Computed values

splitting of chemisorbed CH2NH2 into adsorbed CHNH2 and a hydrogen adatom on Al-terminated NiAl(100) | harmonic transition-state theory on optB88-vdW//rev-vdW-DF2 (remark: the same calculation in rev-vdW-DF2 missed its lab check on barriers) | 200 °C forward rate constant, log10(k/s⁻¹): -1.1 | 300 °C forward rate constant, log10(k/s⁻¹): 1.6 | 400 °C forward rate constant, log10(k/s⁻¹): 3.4 | log10(k_rev/s⁻¹) at 300 °C, per site at unit coverages: 1.9
bare (110)-oriented molybdenum surface, C atom (bonded to H and 2 C, and to Mo of the surface; C-C 1.43 to 1.47 Å, C-surface Mo 2.49 Å; one of 3 alike) of intact adsorbed SiPh(OMe)3, 0.65 nm⁻² coverage | r2SCAN ΔSCF on r2SCAN+rVV10 geometries (remark: not checked against measurements) | core-level C 1s binding-energy shift (relative to C bonded to H and 2 C in gaseous SiPh(OMe)3, a mean over 3 such atoms, after adding the adsorbate-free surface's work function): -0.82 eV | initial-state part of the C 1s shift (relative to C bonded to H and 2 C in gaseous SiPh(OMe)3, a mean over 3 such atoms, after adding the adsorbate-free surface's work function): 1.93 eV | final-state (screening) part of the C 1s shift (relative to C bonded to H and 2 C in gaseous SiPh(OMe)3, a mean over 3 such atoms, after adding the adsorbate-free surface's work function): -2.75 eV
second transition state (TS2) in the mechanism by which H3PO4 cleaves the Sc–O bond of Sc(OH)2(H2O)-OSc(OH)2(H2O) (a cluster representing Sc2O3) in water, 3 further explicit waters, etchant at 1 mol/L, a path on which the metal first binds the new group; at this point: Sc-O breaks and H transfer | B3LYP-D4/C-PCM | Sc(central)–O(leaving) bond length: 2.416 Å | modulus of the imaginary frequency ωi: 782 cm-1
zircon (O4SiZr), N on the O site neighboring Y on the Zr site (N(O)–Y(Zr)), charge 0, spin 1, about Cs symmetry, nucleus: N with 1 Si at 1.78 Å, 1 Zr at 2.26 Å and 1 Y at 2.69 Å, part of the defect and with the most spin | HSE06 | ¹⁴N A-tensor eigenvalue of smallest magnitude: -22.6 MHz | intermediate-magnitude principal value of the ¹⁴N hyperfine tensor: 38.9 MHz | largest-magnitude principal value of the ¹⁴N hyperfine tensor: 41.4 MHz | core spin-polarisation contribution to the ¹⁴N Fermi contact term: -41.4 MHz